Simulation summary

Crystal; Space group; Theory; Remark; Result
(001) Ca2CdAs2 surface; Cmc2_1; r2SCAN; may be polar; surface energy per unit area 0.76 J m⁻²
Bi7WSi8O28; P1; r2SCAN; -; K0 94 GPa
ZnHf3N2; P6_3/mmc; r2SCAN; -; average volume per atom 14.2 Å3/atom
CaBe2Ge2-type LaNi2As2; -; r2SCAN; -; "G 58 GPa; elastic modulus (E) 151 GPa"